* amorphous InGaZnO4, Zn atom (bonded to 5 O at 1.91 to 2.34 Å), non-defective cell, melt-quench realization 6: LAK on r²SCAN geometries (remark: such values missed their lab check; a learned potential made the glass) C_Q (e²qQ/h) of ⁶⁷Zn 29.5 MHz